First-principles data

MACE-MPA-0 (machine-learned potential) run on In2Al3As4Sb (Cm) finished: G_Hill = 26.01 GPa, modulus of elasticity (Hill average) = 68.14 GPa, Hill-averaged Poisson ratio = 0.310, Vickers hardness predicted by an empirical model = 3.927 GPa, longitudinal wave velocity of the polycrystalline aggregate = 4.558 km/s, vt (polycrystal) = 2.391 km/s
PET-MAD-S 1.6 (machine-learned potential) run on NbSi5C6 (P3m1) finished: G_Hill = 140.6 GPa, modulus of elasticity (Hill average) = 343.8 GPa, elastic stiffness constant C11 = 432.2 GPa, elastic stiffness constant C12 = 104.4 GPa, elastic stiffness constant C13 = 77.77 GPa, elastic stiffness constant C33 = 478.0 GPa
PBEsol run on MnHg3Se4 (P-42m) finished: G_Hill = 13.08 GPa, modulus of elasticity (Hill average) = 36.22 GPa, elastic stiffness constant C11 = 61.69 GPa, elastic stiffness constant C12 = 48.65 GPa, elastic stiffness constant C13 = 46.99 GPa, elastic stiffness constant C33 = 62.72 GPa
PBEsol run on ScGaAl2N4 (Pmm2) finished: G_Hill = 78.57 GPa, modulus of elasticity (Hill average) = 205.8 GPa, Hill-averaged Poisson ratio = 0.310, longitudinal wave velocity of the polycrystalline aggregate = 8.414 km/s, vt (polycrystal) = 4.417 km/s
SevenNet-0 (machine-learned potential) run on Mn2Ga2Ge (P-3m1) finished: G_Hill = 20.76 GPa, modulus of elasticity (Hill average) = 57.62 GPa, elastic stiffness constant C11 = 120.3 GPa, elastic stiffness constant C12 = 77.11 GPa, elastic stiffness constant C13 = 55.90 GPa, elastic stiffness constant C33 = 149.9 GPa
MACE-MPA-0 (machine-learned potential) run on ReNi5 (Cmmm) finished: G_Hill = 110.9 GPa, modulus of elasticity (Hill average) = 286.8 GPa, Hill-averaged Poisson ratio = 0.293, longitudinal wave velocity of the polycrystalline aggregate = 5.748 km/s, vt (polycrystal) = 3.110 km/s, θD from elastic constants = 456.8 K
PET-MAD-S 1.6 (machine-learned potential) run on TaW2MoP4 (Pmm2) finished: G_Hill = 120.8 GPa, modulus of elasticity (Hill average) = 305.0 GPa, Hill-averaged Poisson ratio = 0.263, longitudinal wave velocity of the polycrystalline aggregate = 5.899 km/s, vt (polycrystal) = 3.347 km/s, θD from elastic constants = 451.3 K
SevenNet-0 (machine-learned potential) run on SrPbLaTaO6 (Cm) finished: G_Hill = 35.10 GPa, modulus of elasticity (Hill average) = 95.07 GPa, Hill-averaged Poisson ratio = 0.354, longitudinal wave velocity of the polycrystalline aggregate = 4.548 km/s, vt (polycrystal) = 2.160 km/s, θD from elastic constants = 289.0 K
PET-OMat-S (machine-learned potential) run on Co3PdSi4 (R3) finished: G_Hill = 82.73 GPa, modulus of elasticity (Hill average) = 218.1 GPa, elastic stiffness constant C11 = 311.2 GPa, elastic stiffness constant C12 = 140.3 GPa, elastic stiffness constant C13 = 140.3 GPa, elastic stiffness constant C33 = 331.3 GPa
MACE-MPA-0 (machine-learned potential) run on Cd2YPO6 (R-3) finished: G_Hill = 62.44 GPa, modulus of elasticity (Hill average) = 165.2 GPa, Hill-averaged Poisson ratio = 0.323, longitudinal wave velocity of the polycrystalline aggregate = 6.173 km/s, vt (polycrystal) = 3.155 km/s, θD from elastic constants = 464.0 K
N12 run on Na2Be2PAs (P-6m2) finished: G_Hill = 40.33 GPa, modulus of elasticity (Hill average) = 96.33 GPa, elastic stiffness constant C11 = 177.4 GPa, elastic stiffness constant C12 = 39.04 GPa, elastic stiffness constant C13 = 10.94 GPa
MACE-MPA-0 (machine-learned potential) run on MgCd2ZnTe4 (R3m) finished: G_Hill = 13.24 GPa, modulus of elasticity (Hill average) = 35.34 GPa, elastic stiffness constant C11 = 56.58 GPa, elastic stiffness constant C12 = 26.75 GPa, elastic stiffness constant C13 = 22.44 GPa, elastic stiffness constant C33 = 65.38 GPa
rVV10 run on Sn2Pt2S3Se5 (Pm) finished: G_Hill = 21.25 GPa, modulus of elasticity (Hill average) = 53.75 GPa, Hill-averaged Poisson ratio = 0.265, hole effective mass mh* harmonically averaged over directions = 0.371 m_e
HSE06+D3(BJ) run on NbOIBr (P1) finished: G_Hill = 24.77 GPa, modulus of elasticity (Hill average) = 59.84 GPa, largest normal-mode wavenumber at the simulation cell's Brillouin-zone center = 532.3 cm⁻¹, ΔE_mix vs. C2 NbOBr2 and C2 NbOI2 = 7.973 meV/atom, Hill-averaged Poisson ratio = 0.208
PBEsol run on Tl2PdHgCl6 (C2/m) finished: G_Hill = 5.70 GPa, modulus of elasticity (Hill average) = 15.11 GPa, Hill-averaged Poisson ratio = 0.325, longitudinal wave velocity of the polycrystalline aggregate = 1.993 km/s, vt (polycrystal) = 1.014 km/s
EAM (force field) run on Al3Pb (Pm-3m) finished: G_Hill = 7.30 GPa, modulus of elasticity (Hill average) = 20.97 GPa, largest normal-mode wavenumber at the simulation cell's Brillouin-zone center = 182.5 cm⁻¹, Hill-averaged Poisson ratio = 0.437, longitudinal wave velocity of the polycrystalline aggregate = 3.428 km/s, vt (polycrystal) = 1.146 km/s
PET-OMat-S (machine-learned potential) run on ScNiRh2B2 (Cccm) finished: G_Hill = 105.0 GPa, modulus of elasticity (Hill average) = 269.8 GPa, largest normal-mode wavenumber at the simulation cell's Brillouin-zone center = 735.7 cm⁻¹, Hill-averaged Poisson ratio = 0.285, longitudinal wave velocity of the polycrystalline aggregate = 6.776 km/s, vt (polycrystal) = 3.716 km/s
PET-OMat-S (machine-learned potential) run on La2NiZn (Fm-3m) finished: G_Hill = 12.06 GPa, modulus of elasticity (Hill average) = 33.71 GPa, elastic stiffness constant C11 = 79.95 GPa, elastic stiffness constant C12 = 41.91 GPa, elastic stiffness constant C44 = 8.82 GPa, Hill-averaged Poisson ratio = 0.397
PET-OMat-S (machine-learned potential) run on In3BP3Sb (Amm2) finished: G_Hill = 33.19 GPa, modulus of elasticity (Hill average) = 84.41 GPa, Hill-averaged Poisson ratio = 0.272, Vickers hardness predicted by an empirical model = 5.012 GPa, longitudinal wave velocity of the polycrystalline aggregate = 4.663 km/s, vt (polycrystal) = 2.611 km/s
PBEsol run on Ca2Cu4SeO3 (Cm) finished: G_Hill = 28.87 GPa, modulus of elasticity (Hill average) = 77.95 GPa, Hill-averaged Poisson ratio = 0.350, longitudinal wave velocity of the polycrystalline aggregate = 4.740 km/s, vt (polycrystal) = 2.276 km/s, θD from elastic constants = 318.1 K
GFN1-xTB (tight binding) run on WRh7 (Fm-3m) finished: G_Hill = 103.3 GPa, modulus of elasticity (Hill average) = 267.2 GPa, elastic stiffness constant C11 = 331.9 GPa, elastic stiffness constant C12 = 156.3 GPa, elastic stiffness constant C44 = 115.2 GPa, Hill-averaged Poisson ratio = 0.293
PET-OMAD-S (machine-learned potential) run on CdZn3S2Se2 (Amm2) finished: G_Hill = 25.70 GPa, modulus of elasticity (Hill average) = 68.02 GPa, Hill-averaged Poisson ratio = 0.323, longitudinal wave velocity of the polycrystalline aggregate = 4.443 km/s, vt (polycrystal) = 2.271 km/s, θD from elastic constants = 269.9 K
rVV10 run on Pb2PtS6 (C2/m) finished: G_Hill = 18.38 GPa, modulus of elasticity (Hill average) = 48.64 GPa, Hill-averaged Poisson ratio = 0.323
PET-OMat-S (machine-learned potential) run on HfOsCoGa (F-43m) finished: G_Hill = 76.63 GPa, modulus of elasticity (Hill average) = 202.8 GPa, elastic stiffness constant C11 = 274.1 GPa, elastic stiffness constant C12 = 150.1 GPa, elastic stiffness constant C44 = 88.32 GPa, Hill-averaged Poisson ratio = 0.323
PET-OMat-S (machine-learned potential) run on Mn2AlSi (I4mm) finished: G_Hill = 85.48 GPa, modulus of elasticity (Hill average) = 216.9 GPa, elastic stiffness constant C11 = 298.3 GPa, elastic stiffness constant C12 = 48.39 GPa, elastic stiffness constant C13 = 102.2 GPa, elastic stiffness constant C33 = 311.7 GPa
PET-OMAD-S (machine-learned potential) run on copper aluminum disulfide (P-4m2) finished: G_Hill = 32.91 GPa, modulus of elasticity (Hill average) = 87.84 GPa, elastic stiffness constant C11 = 146.9 GPa, elastic stiffness constant C12 = 47.72 GPa, elastic stiffness constant C13 = 73.74 GPa, elastic stiffness constant C33 = 113.0 GPa
MACE-MPA-0 (machine-learned potential) run on PdPtNi2GeSi (P4mm) finished: G_Hill = 36.23 GPa, modulus of elasticity (Hill average) = 101.4 GPa, elastic stiffness constant C11 = 189.8 GPa, elastic stiffness constant C12 = 162.4 GPa, elastic stiffness constant C13 = 133.9 GPa, elastic stiffness constant C33 = 274.6 GPa
PET-OMat-S (machine-learned potential) run on Ir10NiAg (I4/mmm) finished: G_Hill = 151.4 GPa, modulus of elasticity (Hill average) = 384.1 GPa, largest normal-mode wavenumber at the simulation cell's Brillouin-zone center = 209.5 cm⁻¹, ΔE_mix vs. P4/mmm Ir5Ni and P4/mmm Ir5Ag = 35.30 meV/atom, Hill-averaged Poisson ratio = 0.268, longitudinal wave velocity of the polycrystalline aggregate = 4.896 km/s
PET-OMAD-S+D3(BJ) (machine-learned potential) run on Ag3VSSe3 (R3m) finished: G_Hill = 10.65 GPa, modulus of elasticity (Hill average) = 28.50 GPa, elastic stiffness constant C11 = 39.92 GPa, elastic stiffness constant C12 = 18.33 GPa, elastic stiffness constant C13 = 26.36 GPa, elastic stiffness constant C33 = 44.99 GPa
PET-MAD-S 1.6 (machine-learned potential) run on SrCaPtAu (F-43m) finished: G_Hill = 22.53 GPa, modulus of elasticity (Hill average) = 59.64 GPa, elastic stiffness constant C11 = 92.16 GPa, elastic stiffness constant C12 = 38.57 GPa, elastic stiffness constant C44 = 20.06 GPa, Hill-averaged Poisson ratio = 0.324
PET-MAD-S 1.6+D3(BJ) (machine-learned potential) run on magnesium pyrovanadate (C2/m) finished: G_Hill = 42.91 GPa, modulus of elasticity (Hill average) = 114.1 GPa, Hill-averaged Poisson ratio = 0.330, longitudinal wave velocity of the polycrystalline aggregate = 7.147 km/s, vt (polycrystal) = 3.599 km/s, θD from elastic constants = 525.4 K
PBEsol run on CuHg2GaTe2S2 (C2) finished: G_Hill = 20.15 GPa, modulus of elasticity (Hill average) = 54.04 GPa, largest normal-mode wavenumber at the simulation cell's Brillouin-zone center = 307.7 cm⁻¹, ΔE_mix vs. I-42m CuHg2GaTe4 and I-42m CuHg2GaS4 = 18.70 meV/atom, Hill-averaged Poisson ratio = 0.341, longitudinal wave velocity of the polycrystalline aggregate = 3.481 km/s